DFT results

Task: estimate the r²SCAN result for B1 lithium bromide (remark: doubtful: it includes the strain energy of another functional's geometry).
Answer: E − EWZ 5.08 meV per atom

Task: estimate the HSE result for AlBiO3 (C2/m) (-1% biaxial strain in the (001) plane).
Answer: computed band gap 3.46 eV